Ca2N4PuTh in P2/m by r²SCAN => ΔEf -1.52 eV/atom